Computed values

With WC, we obtain for rock-salt CrC a total magnetic moment per atom of 0.3 μB/atom.
With PBEsol+U, we obtain for Mn1 O6 Pt3 in #65 (remark: not the ground state) a total magnetic moment per atom of 0.5 μB/atom.
With GGA-PBEsol, we obtain for Ba1 Co2 Ge1 in #194 (at 3 GPa) (remark: doubtful) a total magnetic moment per atom of 0.3 μB/atom.
Calculations on Bi1 Mn2 Na3 O6 in #5 (+1.5% biaxial strain in the (001) plane) with mBJ yield a total magnetic moment per atom of 0.0 μB/atom.
With r2SCAN+rVV10, we obtain for 2H-VTe₂ a total magnetic moment per atom of 0.3 μB/atom.
With r²SCAN, we obtain for ZrRuCoMg in F-43m (on the lattice of ZrRuCoAl) a total magnetic moment per atom of 0.0 μB/atom.
Calculations on Sr2ErPt4Si3 in P-4m2 (on the lattice of Sr2ErPt4Ga3) with GGA-PBEsol yield a total magnetic moment per atom of 0.3 μB/atom.
With GGA-PBEsol, we obtain for Co2 Cr1 Ge1 in #123 (at 4 GPa) a total magnetic moment per atom of 1.0 μB/atom.